Calculated properties

triclinic Zn6S2Te3Se (P1), at 4 GPa by PBEsol => electron effective mass m* 0.12 m_e
molybdenum(VI) oxide-II by r2SCAN+rVV10 (remark: doubtful: two programs disagree under rev-vdW-DF2) => electron effective mass m* 1.07 m_e
orthorhombic Au2SiSe3 (Cmc2_1) by SCAN => electron effective mass m* 0.42 m_e
KFeF6 (R-3), on the lattice of KOsF6 by HSE06 (remark: doubtful) => electron effective mass m* 3.44 m_e
trigonal CsCuGeF6 (P312) by PBEsol => electron effective mass m* 0.66 m_e
cubic ordered Mg0.75Hg0.25S (P-43m) by r2SCAN-L => electron effective mass m* 0.24 m_e
C20H10N2 (P-1), at 3 GPa by PBEsol+D3 => electron effective mass m* 2.21 m_e
triclinic C10H10Cl2HgN6O2 (P-1) by HSE06+D3(BJ) (remark: doubtful) => electron effective mass m* 5.91 m_e
trigonal cadmium sulphide (P3m1) by r2SCAN+rVV10 => electron effective mass m* 0.15 m_e; vs measured: CdS (phase not stated): electron mass 0.2 m_e (isotropic)
Pb2SnS3 (Amm2), -1.5% uniaxial strain along [001], other dimensions held by rev-vdW-DF2 => electron effective mass m* 0.20 m_e
C9H8BrNS (P-1) by LDA (remark: doubtful) => electron effective mass m* 3.69 m_e
monoclinic C4O2Se4 (P2_1/c) by rVV10 (remark: doubtful) => electron effective mass m* 2.58 m_e